DFT results

| crystal | system | theory | remark | C_Q (e²qQ/h) of ²H [MHz] | EFG tensor asymmetry |
|---|---|---|---|---|---|
| amorphous InGaZnO4 | H atom (neighbours Ga at 1.60 Å (which has 3 O), Zn at 2.00 Å (3 O), In at 2.40 Å (4 O); nearest O at 2.65 and 2.66 Å) at an O vacancy holding one H (charge +1; as H on metal; the missing O was bonded to 1 In, 1 Ga and 1 Zn; nearest metals Ga at 1.7 Å, Zn at 2.1 Å, In at 2.3 Å, Zn at 2.8 Å and Zn at 3.0 Å) | LAK on r2SCAN geometries | such values missed their lab check, which had only other elements; a learned potential made the glass | 0.074 | 0.24 |